Computed values

[r²SCAN+rVV10] clean Cu(111), tetrakis(ethylmethylamido)hafnium adsorbed on a full inhibitor layer of pyridine (bound by pyridine → C5H4N* + ½ H2; 4.7 per nm²), less one molecule per cell,, 1.48 nm² supercell: shortest adsorbate–surface H–Cu distance (H of the adsorbate, Cu of the surface) = 2.74 Å, z-position of the precursor Hf relative to the top heavy atom of the undisturbed layer = 2.5 Å, q_Bader of the adsorbed molecule = -0.04 e